Calculated properties

Within r²SCAN, Ag$_3$LaZn$_5$ (P4/mmm) (spin-unpolarized) is found to have a cell volume per atom of 18.4 Å³ per atom.